Computed values

| Compound | Symmetry | Method | Formation energy [eV per atom] |
|---|---|---|---|
| BaSrLa4Re8O24 | Pm | DFT-HSE06 | -2.2 |
| MgMo2O4 | Fd-3m | DFT-HSE06 | -2.0 |